tetragonal BeCd8Mg4Te16Zn3 (I-4)
functional: HSEsol
theoretical energy gap including spin-orbit interaction: 1.86 eV
ρ: 5.32 g/cm^3
energy relative to the most stable decomposition products: 12 meV/atom

monoclinic La7LuNb24O72 (Cm)
functional: HSE06
theoretical energy gap including spin-orbit interaction: 3.30 eV